When Nd<sub>2</sub>Co<sub>2</sub>In (space group P4/mbm, tetragonal) is calculated with DFT (r2SCAN), the compression modulus is 64 GPa. We ran r2SCAN, from the optical spectrum on Y6AlSi2 (space group Immm) and found that its ω<sub>p</sub>,intra is 1.35 eV. We ran DFT (r2SCAN) on FeBi<sub>2</sub> (space group I4/mcm, tetragonal) and found that its maximum local magnetic moment is 2.98 μB, its net magnetization is 0.00 T, its magnitude of the spin polarisation of the Fermi-level density of states is 0.00 % and its energy advantage of parallel spin alignment over the best alternative arrangement is -16 meV per magnetic atom. We ran r2SCAN+rVV10 on Pr<sub>3</sub>Bi<sub>2</sub>Te (space group C2/c, monoclinic) and found that its heat of formation is -1.4 eV/atom. We ran harmonic phonons (r2SCAN+U, with PBEsol+U's Born charges) on Ca<sub>3</sub>Mn<sub>2</sub>Si<sub>3</sub>O<sub>12</sub> (space group I4<sub>1</sub>/a, tetragonal) and found that its RMS displacement of O along one axis at 298 K (r2SCAN+U) is 0.077 Å and its O phonon band center from r2SCAN+U is 485 cm-1. When Cu<sub>5</sub>S<sub>4</sub> (space group I-42m, tetragonal) is calculated with r2SCAN+rVV10, the magnetic moment per atom is 0.0 μ_B/atom. When the (30-2) surface of ordered TeBr<sub>0.5</sub>Cl<sub>0.5</sub> (space group C2/m, monoclinic) is calculated with r2SCAN+rVV10, the surface energy γ is 0.1 J m⁻². When the (0001) surface of Ho<sub>2</sub>SnI<sub>2</sub> (space group R-3m, rhombohedral) is calculated with r2SCAN+rVV10, the surface energy γ is 0.1 J m⁻². When SrNb<sub>2</sub>O<sub>3</sub>(PO<sub>4</sub>)<sub>2</sub> (space group R-3c, rhombohedral) is calculated with hybrid DFT (HSE06), the heat of formation is -2.7 eV/atom. When CuHg2Se3 (space group Imm2) is calculated with DFT (r2SCAN), the volume per atom is 26 Å³ per atom. We ran r2SCAN, for the best-conducting or the mean polarisation on LaMg<sub>2</sub>Bi<sub>2</sub> (space group P-3m1, trigonal) (remark: above a zero of ε1 at 1.16 eV that is too damped to count) and found that its lowest plasmon energy for the electric field along the most conductive direction or averaged over directions is 11.82 eV. When α-ThSi2-type LaGe<sub>2</sub> (space group I4<sub>1</sub>/amd, tetragonal) is calculated with DFT (PBEsol), the resistivity of a square wire of width 8 nm at 300 K is 35.7 μΩ·cm. When CaSc<sub>2</sub>O<sub>4</sub> (space group Pnma, orthorhombic) is calculated with Boltzmann equation in r2SCAN, the off-diagonal fraction κ<sub>OD</sub>/κ<sub>L</sub> at 300 K (BTE, r2SCAN) is 9.73 %, the max/min LTC anisotropy at 300 K (DFT-r2SCAN + BTE) is 2.41, the lowest principal lattice thermal conductivity at 300 K from the phonon Boltzmann equation with r2SCAN force constants is 4.74 W/(m·K), the mean relative spectral width of the phonon modes at 300 K from Boltzmann transport theory at the r²SCAN level is 1.83 % and the r2SCAN direction-averaged lattice thermal conductivity κ<sub>L</sub> at 300 K is 7.01 W/(m·K). We ran DFT (r2SCAN) on Sr<sub>2</sub>Si<sub>5</sub>N<sub>8</sub> (space group Pmn2<sub>1</sub>, orthorhombic) (remark: without LO-TO splitting) and found that its highest optical phonon frequency at Γ is 1159 cm-1. When CuZn<sub>2</sub>AlTe<sub>4</sub> (space group I-42m, tetragonal) is calculated with DFT (r2SCAN), the high-frequency dielectric constant ε<sub>∞</sub> is 8.23, the lowest optical phonon frequency at Γ is 60 cm-1 and the highest Γ-point phonon frequency including LO–TO splitting is 317 cm-1. When NdNi2Sb2 (space group P4/nmm, #129) is calculated with DFT (r2SCAN), the mass per unit volume is 8.49 g/cm^3, the energy above the lowest-energy combination of other phases is -1 meV per atom and the electronic density of states at the Fermi level N(E<sub>F</sub>) is 0.41 per eV per atom.